DFT results

Ti5Pt6Al [No. 65]; r²SCAN; orbital-resolved DOS at E_F for Ti 3d (eV⁻¹ per Ti atom) 0.87; orbital-resolved DOS at E_F for Pt 5d (eV⁻¹ per Pt atom) 0.23; orbital-resolved DOS at E_F for Al 3p (eV⁻¹ per Al atom) 0.15
La3Au8Sn3 [No. 71]; r²SCAN; orbital-resolved DOS at E_F for La 5d (eV⁻¹ per La atom) 0.61; orbital-resolved DOS at E_F for La 4f (eV⁻¹ per La atom) 0.11; orbital-resolved DOS at E_F for Au 5d (eV⁻¹ per Au atom) 0.072; orbital-resolved DOS at E_F for Sn 5s (eV⁻¹ per Sn atom) 0.055; orbital-resolved DOS at E_F for Sn 5p (eV⁻¹ per Sn atom) 0.45
Ca2Ag2Sn3 [No. 63]; r²SCAN; orbital-resolved DOS at E_F for Ca 3d (eV⁻¹ per Ca atom) 0.34; orbital-resolved DOS at E_F for Ag 4d (eV⁻¹ per Ag atom) 0.071; orbital-resolved DOS at E_F for Sn 5s (eV⁻¹ per Sn atom) 0.025; orbital-resolved DOS at E_F for Sn 5p (eV⁻¹ per Sn atom) 0.47
Ti2NbZn [No. 123]; r²SCAN; orbital-resolved DOS at E_F for Ti 3d (eV⁻¹ per Ti atom) 0.92; orbital-resolved DOS at E_F for Nb 4d (eV⁻¹ per Nb atom) 0.59; orbital-resolved DOS at E_F for Zn 3d (eV⁻¹ per Zn atom) 0.014